DFT results

| compound | space group | system | method | energy relative to the Imm2 order with 29% unlike pairs [meV/atom] |
|---|---|---|---|---|
| Sn2Si5Ge7 | Imm2 | ordered, space group Imm2, 48% unlike pairs | DFT (PBEsol) | -5.662 |